When Ag₁₆GaAl₁₅Se₈S₂₄ in P1 is calculated with r2SCANh, the cell volume per atom is 22.0 Å³/atom. When PuCoSi₂ in P2₁/m is calculated with r2SCAN meta-GGA, the cell volume per atom is 16.2 Å³/atom.